Simulation summary

Ru5Co3Al8 (Pmmm) by SevenNet-l3i5 (machine-learned potential) => formation energy -0.67 eV per atom